Simulation summary

NaYC2O6 (C2), B substituting for C (BC), 1 in 6 | PBE | lattice constant a 7.056 Å | lattice constant b 5.117 Å | lattice constant c 7.442 Å | mean distance from the doped site to its 3 nearest neighbours 1.372 Å | change in volume per atom 1.324 %
WMoS2Se2 (P3m1), Cl substituting for S (next to 3 W), under +1.5% of biaxial strain in the (0001) plane, 1 in 8 | PBE+D3(BJ) | lattice constant a 3.261 Å | lattice constant c 12.34 Å | mean distance from the doped site to its 3 nearest neighbours 2.510 Å | change in volume per atom -0.177 %
GaVC2 (R3m) | PBEsol | lattice constant a 3.286 Å | lattice constant c 15.51 Å | density 4.971 g/cm³ | mean distance to the nearest neighbour 1.905 Å | shortest distance between two atoms 1.811 Å
Nb2SC MAX phase (P63/mmc), N substituting for C (NC), 1 in 8 | PBEsol | lattice constant a 3.259 Å | lattice constant c 11.58 Å | mean distance from the doped site to its 6 nearest neighbours 2.174 Å | change in volume per atom -0.200 %